{"compound": "MgAuSb", "space_group": "No. 216", "system": "-1% biaxial strain in the (001) plane", "method": "HSEsol", "computed band gap [eV]": 0.0}
{"compound": "Sc4Sb3Se", "space_group": "No. 25", "method": "PET-OMat-S (machine-learned potential)", "volume [Å³ per atom]": 25}
{"compound": "AuAg", "space_group": "No. 129", "method": "HSEsol", "remark": "doubtful", "mean Fermi velocity [10⁵ m/s]": 11.61}
{"compound": "orthorhombic AgCNS", "system": "-1% uniaxial strain along [001]", "method": "r2SCAN", "longest distance from C to its first shell of neighbours [Å]": 1.173, "mean transverse strain [%]": 0.261}